amorphous InGaZnO₄ generated with a cooling rate of 270 K/ps, O atom (of those within 4 Å) whose 1s level changes most at an O vacancy holding one H (charge +1)
functional: LAK ΔSCF on r2SCAN geometries
remark: not checked against measurements; a learned potential made the glass; some sites include a lasting rearrangement of the glass
O 1s binding energy shift scatter (1σ, 24 sites): 0.42 eV